First-principles data

beta-trisilicon tetranitride, C_{Si}-C_{Si} associate, charge -1, spin 1/2, about C1 symmetry, nucleus: N with 1 C at 1.45 Å and 2 Si at 1.75 to 1.77 Å, 1.45 Å from the atom with the most spin
functional: HSE06
remark: this charge is never the stable one
isotropic ¹⁴N hyperfine coupling a: 3.41 MHz
axial ¹⁴N hyperfine coupling b (A∥ = a + 2b): 4.18 MHz
quadrupole coupling eQVzz/h of ¹⁴N: -3.36 MHz
field-gradient asymmetry η: 0.89
net spin on the atom (in its Voronoi cell): 0.077 electrons
net s spin on the atom (in its PAW sphere): 0.001 electrons